Calculated properties

Measurements on Tm2Ti2O7 (Fd-3m) find a density of 7010 kg/m³. We ran r²SCAN on pyrochlore thulium titanate and found that its G is 115 GPa, its modulus of elasticity is 292 GPa, its ν is 0.27, its ρ_calc is 7.26 g cm⁻³, its hydrostatic bulk modulus is 212 GPa and its universal anisotropic index is 0.04. When Y2PdZn3Al4 (P-4m2) is calculated with r²SCAN, the Vzz(Y) is 3.09 ×10²¹ V/m², the ηQ(Y) is 0.37, the Vzz(Pd) is -4.13 ×10²¹ V/m², the ηQ(Pd) is 0.00, the magnitude of e²qQ/h at the Pd site is 65.9 MHz and the highest NQR transition frequency for Pd is 19.8 MHz.